DFT results

Crystal; System; Functional; Remark; Energy relative to the polar Pca21 phase [meV per formula unit]
non-polar orthorhombic (Pbcn) Hf0.5Zr0.5O2 with Sn on 6.25% of the cation sites and uncompensated vacancies on 3.12% of the O sites; stress-free, one quasi-random Hf15Zr15Sn2O62 cell; GGA-PBEsol; not checked against measurements; 115.8
P21/c-phase ZrO2 with an uncompensated oxygen-vacancy concentration of 3.12% of oxygen sites; fully relaxed Zr32O62 supercell; r²SCAN; not checked against measurements; -42.7
antipolar Pbca phase of ZrO2 with Ca substituted on 3.12% of the cation sites and 1.56% of the O sites vacant for charge compensation; σ = 0, single SQS configuration, Zr31CaO63; GGA-PBEsol; not checked against measurements; -9.4
Dy-doped, O-deficient tetragonal ZrO2 (P42/nmc) with Dy on 18.8% of cation sites and compensating vacancies on 4.69% of O sites; σ = 0, single SQS configuration, Zr26Dy6O61; HSE06 on r2SCAN+rVV10 geometries; "the same calculation in r2SCAN+rVV10 missed its lab check; the polar phase is strongly distorted; a more distorted form of the stress-free polar phase is lower; nearer to cubic than to tetragonal"; -64.7
Er-doped m-HfO2 (P21/c), 6.25 cat% Er, with 1.56% compensating O vacancies; σ = 0, single SQS configuration, Hf30Er2O63; LDA; not checked against measurements; -39.4
antipolar Pbca phase of ZrO2 with La and Nb substituted on 3.12% and 3.12% of the cation sites, respectively; σ = 0, single SQS configuration, Zr30LaNbO64; LDA; not checked against measurements; -14.2
antipolar orthorhombic (Pbca) HfO2 with Zr on 75% of the cation sites, with the dopants filling adjacent cation planes in turn, normal to the polar phase's a axis; fully relaxed Zr24Hf8O64 supercell; GGA-PBEsol; not checked against measurements; -12.6
Sc-doped, O-deficient tetragonal ZrO2 (P42/nmc) with Sc on 18.8% of cation sites and compensating vacancies on 4.69% of O sites; σ = 0, single SQS configuration, Zr26Sc6O61; r2SCAN+rVV10; "this method missed its lab check; a more distorted form of the stress-free polar phase is lower"; -58.3